Computed values

Calculations on an O atom (bonded to 1 In and 2 Ga; 2.70 Å from the defect) at interstitial H (charge -1; as H on metal; nearest metals In at 1.8 Å, Ga at 2.3 Å, Ga at 2.5 Å, In at 3.0 Å and In at 3.1 Å) in amorphous In-Ga oxide (In:Ga = 1:2) with LAK on r2SCAN geometries (remark: such values missed their lab check; a learned potential made the glass; usually not the lowest form at this charge) yield a ¹⁷O quadrupole coupling constant (C_Q) of 5.19 MHz.
With HSE06 on r2SCAN geometries, we obtain for an O atom (bonded to 3 In and 1 Ga at 1.89 to 2.34 Å) in amorphous In-Ga-Zn-O (In:Ga:Zn = 4:1:1) (quenched, defect-free, sample ID 6) (remark: such values missed their lab check; a learned potential made the glass) a ¹⁷O quadrupole coupling constant (C_Q) of -2.42 MHz.
With LAK on r2SCAN geometries, we obtain for an O atom (bonded to 3 In and 1 Zn; 2.91 Å from the defect) at interstitial H (charge -1; as H on metal; nearest metals In at 1.9 Å, In at 2.0 Å, Zn at 2.9 Å, In at 3.1 Å and In at 3.1 Å) in amorphous In-Zn oxide (In:Zn = 2:1) (remark: such values missed their lab check; a learned potential made the glass; usually not the lowest form at this charge) a ¹⁷O quadrupole coupling constant (C_Q) of -2.16 MHz.
With HSE06 on r2SCAN geometries, we obtain for an O atom (bonded to 3 Ga; 2.90 Å from the defect) at an O vacancy (charge 0; the missing O was bonded to 3 Ga; nearest metals Ga at 1.4 Å, Ga at 1.7 Å, Ga at 2.3 Å, Ga at 3.3 Å and Ga at 3.4 Å) in Ga2O3 in the amorphous phase (remark: such values missed their lab check; a learned potential made the glass; includes a lasting rearrangement of the glass) a ¹⁷O quadrupole coupling constant (C_Q) of 6.14 MHz.
With HSE06 on r2SCAN geometries, we obtain for an O atom (bonded to 3 In and 1 Ga at 1.98 to 2.28 Å) in amorphous indium gallium oxide with an atomic In:Ga ratio of 3:1 (quenched, defect-free, sample ID 5) (remark: such values missed their lab check; a learned potential made the glass; the sign means little, as η is near 1) a ¹⁷O quadrupole coupling constant (C_Q) of -1.66 MHz.
Calculations on an O atom (bonded to 4 In; 3.77 Å from the defect) at an O vacancy (charge +2; the missing O was bonded to 3 In; nearest metals In at 2.1 Å, In at 2.2 Å, In at 2.4 Å, In at 2.8 Å and In at 3.3 Å) in amorphous In2O3 with DFT (r2SCAN) (remark: such values missed their lab check; a learned potential made the glass) yield a ¹⁷O quadrupole coupling constant (C_Q) of -1.36 MHz and an electric field gradient asymmetry parameter of 0.78.
With LAK on r2SCAN geometries, we obtain for an O atom (bonded to 4 Zn; 2.94 Å from the defect) at an O vacancy (charge +2; the missing O was bonded to 1 Ga and 3 Zn; nearest metals Zn at 2.1 Å, Zn at 2.3 Å, Ga at 2.9 Å, Zn at 2.9 Å and Zn at 3.4 Å) in amorphous In-Ga-Zn-O (In:Ga:Zn = 1:1:2) (remark: such values missed their lab check; a learned potential made the glass) a ¹⁷O quadrupole coupling constant (C_Q) of -1.26 MHz.
Calculations on an O atom (bonded to 2 In and 2 Ga; to 2 In and 1 Ga without the defect; 3.30 Å from the defect) at interstitial H (charge +1; as a hydroxyl; nearest metals Zn at 2.3 Å, Ga at 2.4 Å, In at 2.6 Å, Ga at 3.0 Å and In at 3.0 Å) in amorphous In-Ga-Zn-O (In:Ga:Zn = 3:2:1) with DFT (r2SCAN) (remark: such values missed their lab check; a learned potential made the glass) yield a ¹⁷O quadrupole coupling constant (C_Q) of -1.97 MHz and an electric field gradient asymmetry parameter of 0.16.
Calculations on an O atom (bonded to 2 Ga and 1 Zn at 1.85 to 1.91 Å) in amorphous In-Ga-Zn oxide (In:Ga:Zn = 1:2:1) (defect-free, quenched sample 6) with HSE06 on r2SCAN geometries (remark: such values missed their lab check; a learned potential made the glass) yield a ¹⁷O quadrupole coupling constant (C_Q) of 5.03 MHz.
Calculations on an O atom (bonded to 3 In and 1 Zn; 3.39 Å from the defect) at an O vacancy (charge 0; the missing O was bonded to 3 In; nearest metals In at 1.6 Å, In at 1.7 Å, In at 2.0 Å and In at 3.8 Å) in amorphous indium zinc oxide with an atomic In:Zn ratio of 5:1 with LAK on r2SCAN geometries (remark: such values missed their lab check; a learned potential made the glass; the sign means little, as η is near 1) yield a ¹⁷O quadrupole coupling constant (C_Q) of 2.50 MHz.
With DFT (r2SCAN), we obtain for an O atom (bonded to 4 In at 2.15 to 2.30 Å) in amorphous indium zinc oxide with an atomic In:Zn ratio of 1:2 (quenched, defect-free, sample ID 4) (remark: such values missed their lab check; a learned potential made the glass; the sign means little, as η is near 1) a ¹⁷O quadrupole coupling constant (C_Q) of -1.95 MHz and an electric field gradient asymmetry parameter of 0.94.
With DFT (r2SCAN), we obtain for an O atom (bonded to 2 In and 2 Ga at 1.88 to 2.46 Å) in amorphous indium gallium oxide with an atomic In:Ga ratio of 2:1 (quenched, defect-free, sample ID 7) (remark: such values missed their lab check; a learned potential made the glass) a ¹⁷O quadrupole coupling constant (C_Q) of 3.59 MHz and an electric field gradient asymmetry parameter of 0.85.